Calculated properties

NbZr2CN2 in I4mm (on the lattice of HfZr2CN2) was studied in GGA-PBE, where its out-of-plane (c-axis) ρλ product equals 25.42 10⁻¹⁶ Ω m².